DFT results

Crystal & Symmetry & Method & Remark & ΔH_f [eV per atom] \\
\hline
Sb2Te2Se & P21/m & r²SCAN+D3(BJ) & doubtful: it includes the strain energy of another functional's geometry & -0.1 \\
TaZr2Mo5 & I4/mmm, tetragonal & DFT (r2SCAN) & - & 0.0 \\
Mg3BN3 & P63/m & PET-OMat-S (machine-learned potential) & - & -0.9 \\
Sr2Sc2O5 & C2/m & DFT (PBEsol) & - & -3.2 \\
Zr4CO3 & Pm-3m, cubic & DFT (PBEsol) & - & -2.2 \\
Cd3BeS2Se2 & R3m, rhombohedral & DFT (r2SCAN) & - & -0.8 \\
Sc2Al2AsS3 & Imm2 & optB86b-vdW & doubtful: it includes the strain energy of another functional's geometry & -1.2 \\
RbKIn2PbSn & Imm2, orthorhombic & DFT (r2SCAN) & - & -0.3 \\
YRhAu2 & I4/mmm, tetragonal & hybrid DFT (HSE06) & - & -0.7 \\
CsTlBa2Br6 & R3, rhombohedral & WC & - & -2.1 \\
HfAu & Pmma, orthorhombic & DFT (PBEsol) & - & -0.5 \\
ordered Mg0.25Zn0.75S0.5Te0.5 & R3m, rhombohedral & r²SCAN+SOC & doubtful: it includes the strain energy of another functional's geometry & -0.9 \\
FePSe & Pmn21, orthorhombic & DFT (r2SCAN) & - & -0.3 \\
Rb2TeBr4I2 & C2/m, monoclinic & MACE-MPA-0 (machine-learned potential) & - & -1.1 \\
ordered Cu2CdSi0.5Ge0.5S4 & Pm, monoclinic & hybrid DFT (HSE06) & - & -0.6 \\
NbCd3 & Pm-3m, cubic & r²SCAN-L & - & 0.1 \\